First-principles data

Calculations on interstitial H in C54 TiSi2 (Fddd) with DFT-r2SCAN yield a single-atom hydrogen binding energy in the host of -0.52 eV, a ΔV on adding one H atom of 2.3 Å3 and a Δμ_tot of the cell upon incorporation of a single H atom of 0.00 Bohr magnetons.
With DFT-r2SCAN, we obtain for CuMg2GaSe4 (#31) a r2SCAN-calculated ε_inf of 5.98.
With r2SCANh, we obtain for ordered Cu2Cd0.125Zn0.875SiS4 (#8) a calculated band-gap energy of 2.49 eV.
Calculations on BaLaAlO4 (#19) with r2SCAN+rVV10 yield a B0 of 118 GPa.